DFT results

LDA gives a nanosheet of GeSSe (2L, parallel, top-layer S over bottom-layer Se) (remark: doubtful) a WF of 5.66 eV.
MACE-MPA-0 (machine-learned potential) gives Nb2TiVSi4 in Pmm2 (remark: doubtful: it relaxed to a cell whose proportions differ from the given one's by over 8%) a volume per atom of 14.9 Å^3/atom.
MS2 predicts that a nanosheet of ScBiSe2Te (remark: doubtful) has an electron affinity of 3.97 eV.
SevenNet-l3i5+D3(BJ) (machine-learned potential) gives a nanosheet of tin(IV) sulfide a heat of formation of -0.46 eV per atom.